DFT results

Formula	Symmetry	System	Theory	Remark	Result
Rb₂Se₂(101̄0)	P6̄2m	Rb termination above 2 Se, Rb and Rb₂Se₂, from the bulk band edges	hybrid DFT (HSE06)	-	ionization potential 4.15 eV
CrTiTaO₆(100)	P4₂nm	3 O termination above CrTiTa, from the bulk band edges	hybrid DFT (HSE06)	-	ionization potential 8.52 eV
Eu2Cu(SO4)2(TeO3)2	P-1	-	DFT (r2SCAN)	-	theoretical band gap with spin-orbit coupling 0.00 eV
YRu₂Si₂	I4/mmm	-	DFT (r2SCAN)	-	volume 16.6 Å³/atom
smithsonite (ZnCO3)	R-3c	O vacancy	hybrid DFT (HSE06)	-	transition level above valence band (+2/+1) 2.39 eV; transition level below conduction band (+2/+1) 3.44 eV; transition level above valence band (+1/0) 2.46 eV; transition level below conduction band (+1/0) 3.36 eV; transition level above valence band (0/-1) 4.99 eV; transition level below conduction band (0/-1) 0.84 eV
MgSiAsP	I2₁2₁2₁	Si vacancy defect (Vac_Si), at the chemical potential limit most favorable to the defect	r2SCAN with HSE06 band edges	further charges may be stable	formation energy with Fermi level at valence band top (charge -4) 10.18 eV
Y2MnSe4	Fd-3m	(110) surface, ending in half a plane of YSe2 over YMnSe2	r2SCAN+rVV10	-	filled surface states above valence top 0.93 eV; tensile surface stress averaged over directions 0.2 N/m
high-temperature Ba₃Y(BO₃)₃(101̄1)	-	half a plane of YO₂ termination above 2 O	DFT (r2SCAN)	-	theoretical gap at face 3.33 eV